{"compound": "SnGe", "space_group": "I-4m2", "method": "DFT (PBE)", "electronic DOS in a window of about ±0.2 eV centered on the Fermi energy [states/eV per atom]": 0.453, "average Fermi velocity [10⁵ m/s]": 12.11}
{"compound": "AgAl3", "space_group": "C2/m, #12", "system": "initial space group P-1", "method": "DFT (PBE)", "electronic DOS in a window of about ±0.2 eV centered on the Fermi energy [states/eV per atom]": 0.368}
{"compound": "Cu2AsCl", "space_group": "P3m1, #156", "system": "+2% (0001) biaxial strain", "method": "DFT (PBE)", "electronic DOS in a window of about ±0.2 eV centered on the Fermi energy [states/eV per atom]": 0.420, "average Fermi velocity [10⁵ m/s]": 4.508}
{"compound": "Al3Ni2", "space_group": "R-3m, #166", "method": "DFT (PBE)", "electronic DOS in a window of about ±0.2 eV centered on the Fermi energy [states/eV per atom]": 0.630}
{"compound": "Ta2TiC2Si", "space_group": "I4mm, #107", "method": "DFT (r2SCAN)", "electronic DOS in a window of about ±0.2 eV centered on the Fermi energy [states/eV per atom]": 0.228}
{"compound": "Ba2NbTiO6", "space_group": "P4/mmm", "method": "DFT (PBEsol)", "electronic DOS in a window of about ±0.2 eV centered on the Fermi energy [states/eV per atom]": 0.199}
{"compound": "Sr2N", "space_group": "R-3m, #166", "system": "+2.4% uniaxial deformation along [0001]", "method": "WC", "electronic DOS in a window of about ±0.2 eV centered on the Fermi energy [states/eV per atom]": 0.275, "average Fermi velocity [10⁵ m/s]": 5.363, "strain energy per atom [meV atom⁻¹]": 2.743, "uniaxial stress (+ tensile, − compressive) [GPa]": 1.331}
{"compound": "WBC", "space_group": "P-6m2", "method": "DFT (r2SCAN)", "electronic DOS in a window of about ±0.2 eV centered on the Fermi energy [states/eV per atom]": 0.448, "average Fermi velocity [10⁵ m/s]": 5.839}
{"compound": "RhCo", "space_group": "P-6m2, #187", "system": "+2% (0001) biaxial strain", "method": "rev-vdW-DF2", "electronic DOS in a window of about ±0.2 eV centered on the Fermi energy [states/eV per atom]": 1.262, "average Fermi velocity [10⁵ m/s]": 3.246, "DOS spin polarization near EF [%]": -6.41, "largest single-site spin moment (m_max) [μB]": 1.888, "strain energy per atom [meV atom⁻¹]": 13.76, "average in-plane stress (tensile positive) [GPa]": 8.534}
{"compound": "Si5Ge2Sn3", "space_group": "R3m, #160", "system": "-4.5% (0001) biaxial strain, out-of-plane dimension fixed", "method": "DFT (PBEsol)", "remark": "doubtful", "electronic DOS in a window of about ±0.2 eV centered on the Fermi energy [states/eV per atom]": 0.216, "strain energy per atom [meV atom⁻¹]": 52.03}
{"compound": "AgInTe2", "space_group": "R-3m", "method": "r2SCAN+SOC", "electronic DOS in a window of about ±0.2 eV centered on the Fermi energy [states/eV per atom]": 0.450, "average Fermi velocity [10⁵ m/s]": 5.137}
{"compound": "ZrTi3Si4", "space_group": "Pm, #6", "system": "+3.6% (001) biaxial strain", "method": "DFT (LDA)", "electronic DOS in a window of about ±0.2 eV centered on the Fermi energy [states/eV per atom]": 0.333}
{"compound": "TiNbRh4Al2", "space_group": "Pmm2, #25", "method": "PW91", "electronic DOS in a window of about ±0.2 eV centered on the Fermi energy [states/eV per atom]": 0.718}
{"compound": "Ir3NiSi4", "space_group": "R3, #146", "method": "DFT (LDA)", "electronic DOS in a window of about ±0.2 eV centered on the Fermi energy [states/eV per atom]": 0.287}
{"compound": "TaSiC2", "space_group": "P3m1, #156", "method": "DFT (LDA)", "electronic DOS in a window of about ±0.2 eV centered on the Fermi energy [states/eV per atom]": 0.225}
{"compound": "Se", "space_group": "C2/m", "method": "PBE+D3", "remark": "doubtful: the k-mesh, or the interpolation on it, may be too coarse", "electronic DOS in a window of about ±0.2 eV centered on the Fermi energy [states/eV per atom]": 0.323, "average Fermi velocity [10⁵ m/s]": 6.736}